Computed values

Crystal	Space group	Case	Theory	Volume [Å³ per atom]
trigonal NbWSSe3	P3m1, #156	+1% biaxial strain in the (0001) plane	GFN1-xTB (tight binding)	18.1
cubic Na3LiI4	P-43m, #215	-	PW91	42.5